Computed values

When an In atom (bonded to 5 O at 2.09 to 2.21 Å) in amorphous In-Ga oxide (In:Ga = 2:1) (defect-free, quenched sample 7) is calculated with LAK on r²SCAN geometries (remark: such values missed their lab check, which had only other elements; a learned potential made the glass; the sign means little, as η is near 1), the quadrupole coupling C_Q of ¹¹⁵In is -202 MHz.
We ran LAK on r²SCAN geometries on an In atom (bonded to 6 O at 2.09 to 2.49 Å) in amorphous In-Zn oxide (In:Zn = 5:1) (defect-free, quenched sample 5) (remark: such values missed their lab check, which had only other elements; a learned potential made the glass) and found that its quadrupole coupling C_Q of ¹¹⁵In is -182 MHz.